Simulation summary

Sr-substituted Pbca HfO2 (antipolar orthorhombic), Sr/(all cations) = 3.12%, compensating O vacancy site fraction = 1.56%, in-plane lattice fixed to the polar phase's (111) plane at -1% biaxial strain, most stable orientation of this phase, one Hf31SrO63 special quasirandom structure
functional: HSE06 on r2SCAN+rVV10 geometries
remark: not checked against measurements
calculated band gap (counting any defect levels): 5.8 eV

Sc-substituted wurtzite GaN (16.7% of all cation sites) with substitution limited to every second c-plane cation layer, Ga40Sc8N48 periodic cell, no epitaxial constraint, relaxed lattice
functional: HSE06 on r2SCAN+rVV10 geometries
remark: this method missed its lab check
calculated band gap (counting any defect levels): 3.5 eV